When strontium manganese trioxide [R-3c] is calculated with DFT-PBEsol (remark: not the ground state), the formation energy is -2.34 eV/atom.

When PtTe [P63/mmc] is calculated with hybrid DFT (HSE06) (remark: doubtful: it includes the strain energy of another functional's geometry), the formation energy is -0.30 eV/atom.